Formula, Symmetry, Case, Theory, Remark, Result
HfSnTi, P6₃/mmc, -, r2SCAN, -, electronic density of states near the Fermi level (within about 0.4 eV) 0.716 states/eV per atom; mixing enthalpy with respect to P63/mmc Ti₂Sn and P63/mmc Hf₂Sn 73.96 meV/atom
V5Si3, I4/mcm, "(101) surface, 4.2 Å film", HSE06, doubtful: it includes the strain energy of another functional's geometry, surface energy γ 2.42 J m-2